K2Sr2CuO2F4 (space group I4/mmm, No. 139) by DFT-r2SCAN -> V/N 16 A^3/atom
LiCu3S2 (space group R3m, No. 160), spin-unpolarized by r2SCAN+rVV10 -> volumetric mass density 5.19 g/cm³, cohesion energy 3.84 eV/atom
Tl2CdTiTe4 (space group I-42m) by r2SCAN+rVV10 -> magnetic moment per atom 0.0 μB per atom
LiRuO2F2 (space group I41md, No. 109), transition: Néel by r2SCAN linear response, mean field -> Néel temperature in the mean-field approximation (linear response) 1157 K
YbGa2 (space group P63/mmc) by DFT-r2SCAN -> volumetric mass density 8.61 g/cm³, decomposition energy (negative if stable) -55 meV atom⁻¹, cohesion energy 3.24 eV/atom, density of states at the Fermi energy 0.29 per eV per atom
KCdSb (space group P4/nmm) by r2SCAN+rVV10 -> V/N 31 A^3/atom
thallium(I) oxide (Tl2O) (space group R-3m, No. 166) by DFT-HSE06 -> calculated lowest direct bandgap 1.13 eV
CsGdZnO3 (space group Cmcm, No. 63) by DFT-r2SCAN -> V/N 19 A^3/atom
Ti5BeTe2 (space group I4/mcm, No. 140) by DFT-r2SCAN -> V/N 17 A^3/atom
V2IrB6 (space group P-6m2, No. 187) by DFT-PBE -> volumetric mass density 7.68 g/cm³, decomposition energy (negative if stable) 63 meV atom⁻¹, cohesion energy 6.66 eV/atom, density of states at the Fermi energy 0.28 per eV per atom
Fe3Cl8 (space group C2, No. 5) by DFT-r2SCAN -> bipolar energy splitting 0.75 eV
Cs2LiAuF6 (space group P4/mmm, No. 123) by DFT-r2SCAN -> volumetric mass density 5.62 g/cm³, decomposition energy (negative if stable) 106 meV atom⁻¹, cohesion energy 3.44 eV/atom
cadmium metaborate (CdB2O4) (space group C2/c, No. 15) by DFT-r2SCAN -> E_f -2.2 eV/atom
MnPdF4 (space group P-421m, No. 113) by r2SCAN+U -> V/N 14 A^3/atom
lithium carbonate (Li2CO3) (space group Cc, No. 9) by DFT-r2SCAN -> decomposition energy (negative if stable) 44 meV atom⁻¹
V2MoO8 (space group P21/m) by r2SCAN+rVV10 -> magnetic moment per atom 0.0 μB per atom